Calculated properties

compound & space group & functional & longitudinal wave velocity of the polycrystalline aggregate [km/s] & transverse elastic wave velocity in the polycrystal [km/s] & elastic-constant Debye temperature T$_D$ [K] \\
\hline
AgCuBeSiS$_4$ & I$\bar{4}$, tetragonal & BEEF-vdW & 5.448 & 2.824 & 355.9 \\